Calculated properties

Compound & System & Theory & Remark & A$_{iso}$(¹⁷⁷Hf) [MHz] & Axial part (A∥ − A$_{iso}$)/2 of the ¹⁷⁷Hf hyperfine tensor [MHz] \\
\hline
monoclinic hafnia & complex formed by an interstitial hydrogen atom and a substitutional scandium impurity at the hafnium site, charge -1, spin 1/2, about C1 symmetry, nucleus: Hf with 7 O at 2.04 to 2.24 Å, 3.38 Å from the atom with the most spin & HSE06 & hardly checked against measurements for such a metal; this charge is never the stable one; the orbital term is left out, and may be large; the isotropic part lacks core polarization & 23.8 & -0.95 \\